DFT results

According to r2SCAN+rVV10, C4H12F10N2Th2 (P21/c) has an electron effective mass of 26.00 m_e. At the r2SCAN level, AlF$_{6}$Ga (R-3) shows an electron effective mass of 0.59 m_e. At the r2SCAN+rVV10 level, K2SmTmTe4 (P2/m) shows an electron effective mass of 0.51 m_e. According to r2SCAN, BaLa$_{2}$O$_{5}$Pt (P4/mbm) has an electron effective mass of 0.79 m_e. At the r2SCAN+rVV10 level, C$_{10}$H$_{18}$CuN$_{2}$O$_{8}$ (P2$_{1}$/c) shows an electron effective mass of 12.00 m_e. At the r2SCAN level, AgNO$_{3}$ (R-3c) shows an electron effective mass of 2.50 m_e. According to r2SCAN, PdPt$_{3}$S$_{6}$Tl$_{2}$ (P-3m1) has an electron effective mass of 0.36 m_e. According to r2SCAN, H$_{3}$Na$_{2}$Rb (Immm) has an electron effective mass of 0.78 m_e. According to r2SCAN+rVV10, Cs2O (P-3m1) has an electron effective mass of 0.40 m_e. According to r2SCAN, F$_{6}$Li$_{2}$Sn (P4$_{2}$/mnm) has an electron effective mass of 0.81 m_e. According to r2SCAN, Ce$_{2}$Li$_{3}$Se$_{6}$U (C2/m) has an electron effective mass of 0.57 m_e. According to r2SCAN+rVV10, MnRb$_{2}$S$_{2}$Se (C2/m) has an electron effective mass of 4.00 m_e. At the r2SCAN level, Ba$_{2}$CrS$_{6}$U (C2/m) shows an electron effective mass of 2.30 m_e. According to r2SCAN, CsK3Sb2O5 (Cm) has an electron effective mass of 1.90 m_e. According to r2SCAN, CaMnSe$_{2}$ (P-3m1) has an electron effective mass of 0.66 m_e. According to r2SCAN, FeN$_{3}$PuSr (P2$_{1}$/m) has an electron effective mass of 7.70 m_e. At the r2SCAN level, SrBiPaO2 (I4mm) shows an electron effective mass of 2.90 m_e. At the r2SCAN level, P$_{5}$Y (P2$_{1}$/m) shows an electron effective mass of 0.49 m_e. At the r2SCAN+rVV10 level, C16H19NO3 (P-1) shows an electron effective mass of 4.50 m_e. According to r2SCAN+rVV10, C$_{32}$H$_{22}$CuN$_{8}$O$_{4}$S$_{4}$ (P1) has an electron effective mass of 4.50 m_e. At the r2SCAN+rVV10 level, AsBO$_{3}$ (P2$_{1}$/c) shows an electron effective mass of 1.20 m_e. According to r2SCAN+rVV10, Ag$_{2}$AuBr$_{6}$In (R3) has an electron effective mass of 0.28 m_e. According to r2SCAN+rVV10, Al$_{2}$MgSeTe$_{3}$ (P1) has an electron effective mass of 0.42 m_e. At the r2SCAN level, RhGeF6 (P-1) shows an electron effective mass of 4.50 m_e. According to r2SCAN+rVV10, Br$_{7}$Ca$_{2}$CsLi$_{2}$ (I4/mmm) has an electron effective mass of 0.67 m_e. According to r2SCAN+U, FePO4·2H2O (P21/c) has an electron effective mass of 17.00 m_e. According to r2SCAN+rVV10, As$_{2}$Cs$_{5}$Na (P6$_{3}$/mmc) has an electron effective mass of 0.26 m_e. At the r2SCAN+rVV10 level, CsAgMgTe2 (I-4m2) shows an electron effective mass of 0.21 m_e. At the r2SCAN+rVV10 level, C$_{14}$H$_{20}$Cl$_{2}$N$_{2}$Na$_{2}$O$_{7}$S$_{2}$ (C2) shows an electron effective mass of 7.00 m_e. According to r2SCAN, Hg2OsF8 (P-1) has an electron effective mass of 1.00 m_e. According to r2SCAN, O$_{2}$Si (C2/c) has an electron effective mass of 0.55 m_e. When O2Si (amorphous) is measured, the electron mass is 0.5 m_e (film, tunnelling effective mass, thermally grown thin oxide, Fowler-Nordheim tunnelling). According to r2SCAN+rVV10, Br$_{3}$Hg$_{2}$I (Pmm2) has an electron effective mass of 0.25 m_e.